compound, space group, theory, result
CsPuH2F6, C2/c, r2SCAN, electron DOS effective mass 25 m_e; conduction band effective density of states N_c at room temperature 3.1e+21 per cm³; E(next same-spin CB) − E(lowest CB) 0.06 eV; density of states effective mass of holes 26 m_e; VB effective density of states at room temperature 3.3e+21 per cm³; valence-band separation E_v1 − E_v2 within the VBM spin channel 0.02 eV
Nb2Si2O8(SO4), Cc, r2SCAN, electron DOS effective mass 8.4 m_e; conduction band effective density of states N_c at room temperature 6.1e+20 per cm³; splitting between the lowest and second-lowest conduction bands 0.00 eV; hole mass 4.2 m_e; density of states effective mass of holes 5.9 m_e; VB effective density of states at room temperature 3.6e+20 per cm³
Ba2CaNi3F12, R-3m, r2SCAN+U, electron DOS effective mass 7.9 m_e; conduction band effective density of states N_c at room temperature 5.6e+20 per cm³; E(next same-spin CB) − E(lowest CB) 0.08 eV; absolute energy difference between the majority- and minority-spin conduction band edges 0.19 eV; hole mass 3.1 m_e; density of states effective mass of holes 2.9 m_e
MgZnS2, Pna21, r2SCAN, electron DOS effective mass 0.25 m_e; conduction band effective density of states N_c at room temperature 3.1e+18 per cm³; splitting between the lowest and second-lowest conduction bands 0.86 eV; hole mass 1.6 m_e; density of states effective mass of holes 3.1 m_e; VB effective density of states at room temperature 1.3e+20 per cm³
C19H13Cl2NO2S, P-1, r2SCAN+rVV10, electron DOS effective mass 6.2 m_e; conduction band effective density of states N_c at room temperature 3.9e+20 per cm³; splitting between the lowest and second-lowest conduction bands 0.02 eV; density of states effective mass of holes 13 m_e; VB effective density of states at room temperature 1.1e+21 per cm³; VB1–VB2 splitting 0.10 eV
CuCdF5, P-1, r2SCAN, electron DOS effective mass 5.6 m_e; conduction band effective density of states N_c at room temperature 3.3e+20 per cm³; E(next same-spin CB) − E(lowest CB) 0.06 eV; hole mass 2.1 m_e; density of states effective mass of holes 4.7 m_e; VB effective density of states at room temperature 2.6e+20 per cm³
FrK2F3, P-3m1, r2SCAN, electron DOS effective mass 0.44 m_e; conduction band effective density of states N_c at room temperature 7.4e+18 per cm³; splitting between the lowest and second-lowest conduction bands 1.26 eV; hole mass 20 m_e; density of states effective mass of holes 22 m_e; VB effective density of states at room temperature 2.6e+21 per cm³
K2Na3TlO4, Pnnm, r2SCAN, electron DOS effective mass 0.43 m_e; conduction band effective density of states N_c at room temperature 7e+18 per cm³; splitting between the lowest and second-lowest conduction bands 1.13 eV; hole mass 5.8 m_e; density of states effective mass of holes 6.0 m_e; VB effective density of states at room temperature 3.7e+20 per cm³
Ge2SiF8, C2/m, r2SCAN+rVV10, electron DOS effective mass 1.8 m_e; conduction band effective density of states N_c at room temperature 6e+19 per cm³; splitting between the lowest and second-lowest conduction bands 0.88 eV; hole mass 4.1 m_e; density of states effective mass of holes 11 m_e; VB effective density of states at room temperature 9.6e+20 per cm³
Rb3TlV2O8, P-3m1, r2SCAN, electron DOS effective mass 18 m_e; conduction band effective density of states N_c at room temperature 1.9e+21 per cm³; splitting between the lowest and second-lowest conduction bands 1.13 eV; hole mass 3.8 m_e; density of states effective mass of holes 15 m_e; VB effective density of states at room temperature 1.4e+21 per cm³
TaAsO4, Pc, r2SCAN, electron DOS effective mass 2.7 m_e; conduction band effective density of states N_c at room temperature 1.1e+20 per cm³; splitting between the lowest and second-lowest conduction bands 0.16 eV; hole mass 1.5 m_e; density of states effective mass of holes 2.3 m_e; VB effective density of states at room temperature 8.7e+19 per cm³
rock-salt potassium hydride, -, r2SCAN, electron DOS effective mass 1.4 m_e; conduction band effective density of states N_c at room temperature 4.3e+19 per cm³; splitting between the lowest and second-lowest conduction bands 3.53 eV; hole mass 1.7 m_e; density of states effective mass of holes 8.2 m_e; VB effective density of states at room temperature 5.8e+20 per cm³
K2SbO2(PO4), Pnma, r2SCAN, electron DOS effective mass 0.76 m_e; conduction band effective density of states N_c at room temperature 1.6e+19 per cm³; splitting between the lowest and second-lowest conduction bands 0.19 eV; density of states effective mass of holes 22 m_e; VB effective density of states at room temperature 2.5e+21 per cm³; VB1–VB2 splitting 0.00 eV
K2NaCaCl5, Cmc21, r2SCAN+rVV10, electron DOS effective mass 0.49 m_e; conduction band effective density of states N_c at room temperature 8.7e+18 per cm³; splitting between the lowest and second-lowest conduction bands 0.11 eV; hole mass 15 m_e; density of states effective mass of holes 13 m_e; VB effective density of states at room temperature 1.1e+21 per cm³
Cs2UI4F2, C2/m, r2SCAN+U, electron DOS effective mass 22 m_e; conduction band effective density of states N_c at room temperature 2.7e+21 per cm³; E(next same-spin CB) − E(lowest CB) 0.00 eV; absolute energy difference between the majority- and minority-spin conduction band edges 0.59 eV; hole mass 2.7 m_e; density of states effective mass of holes 1.6 m_e
Ag2Cr2TiS6, P-31m, r2SCAN, electron DOS effective mass 4.5 m_e; conduction band effective density of states N_c at room temperature 2.4e+20 per cm³; E(next same-spin CB) − E(lowest CB) 0.00 eV; hole mass 0.46 m_e; density of states effective mass of holes 1.2 m_e; VB effective density of states at room temperature 3.3e+19 per cm³
BaMn2O(PO4)2, C2, r2SCAN+U, electron DOS effective mass 18 m_e; conduction band effective density of states N_c at room temperature 1.8e+21 per cm³; E(next same-spin CB) − E(lowest CB) 0.44 eV; absolute energy difference between the majority- and minority-spin conduction band edges 1.66 eV; hole mass 8.7 m_e; density of states effective mass of holes 6.6 m_e
beta-selenious anhydride, Pmc21, r2SCAN+rVV10, electron DOS effective mass 3.1 m_e; conduction band effective density of states N_c at room temperature 1.4e+20 per cm³; splitting between the lowest and second-lowest conduction bands 0.00 eV; hole mass 2.8 m_e; density of states effective mass of holes 2.9 m_e; VB effective density of states at room temperature 1.3e+20 per cm³
PbCrReO6, P312, r2SCAN+U, electron DOS effective mass 6.6 m_e; conduction band effective density of states N_c at room temperature 4.3e+20 per cm³; E(next same-spin CB) − E(lowest CB) 0.00 eV; hole mass 0.67 m_e; density of states effective mass of holes 0.64 m_e; VB effective density of states at room temperature 1.3e+19 per cm³
K2UTiTe4, P2/m, r2SCAN+rVV10, electron DOS effective mass 1.1 m_e; conduction band effective density of states N_c at room temperature 2.8e+19 per cm³; E(next same-spin CB) − E(lowest CB) 0.46 eV; absolute energy difference between the majority- and minority-spin conduction band edges 0.68 eV; hole mass 1.7 m_e; density of states effective mass of holes 2.1 m_e
Ca2MgH6, P-3m1, r2SCAN, electron DOS effective mass 1.7 m_e; conduction band effective density of states N_c at room temperature 5.5e+19 per cm³; splitting between the lowest and second-lowest conduction bands 0.82 eV; hole mass 0.43 m_e; density of states effective mass of holes 0.89 m_e; VB effective density of states at room temperature 2.1e+19 per cm³
Ba3GdInS6, R-3c, r2SCAN+rVV10, electron DOS effective mass 0.61 m_e; conduction band effective density of states N_c at room temperature 1.2e+19 per cm³; E(next same-spin CB) − E(lowest CB) 0.07 eV; absolute energy difference between the majority- and minority-spin conduction band edges 0.05 eV; hole mass 2.0 m_e; density of states effective mass of holes 4.7 m_e
HgC3NH4Cl2, P-1, r2SCAN+rVV10, electron DOS effective mass 2.3 m_e; conduction band effective density of states N_c at room temperature 8.5e+19 per cm³; splitting between the lowest and second-lowest conduction bands 0.71 eV; hole mass 1.6 m_e; density of states effective mass of holes 2.5 m_e; VB effective density of states at room temperature 9.7e+19 per cm³
B3AsO6, C2/c, r2SCAN, electron DOS effective mass 1.8 m_e; conduction band effective density of states N_c at room temperature 6.2e+19 per cm³; splitting between the lowest and second-lowest conduction bands 1.12 eV; hole mass 2.3 m_e; density of states effective mass of holes 5.2 m_e; VB effective density of states at room temperature 3e+20 per cm³